First-principles data

vitreous In<sub>2</sub>O<sub>3</sub>, reaction In-O + H2 → In-H + H-O of one molecule with one In-O bond, attack on the In of one InO5 unit, at a 2.05 Å bond selected for a low-lying product, leaving O shared by 3 In at 100° and 141° to that bond by transition-state theory on r²SCAN+rVV10 (remark: not checked against measurements; a learned potential made the glass; reducing the cations instead may be far more favourable; the attacked bond doesn't fully break; no tunnelling or back reaction) => log₁₀ A (pre-exponential factor A in s⁻¹, with zero-point correction, 25 °C) 14.5, log₁₀ A (pre-exponential factor A in s⁻¹, with zero-point correction, 400 °C) 13.6, log₁₀ A (pre-exponential factor A in s⁻¹, with zero-point correction, 900 °C) 13.3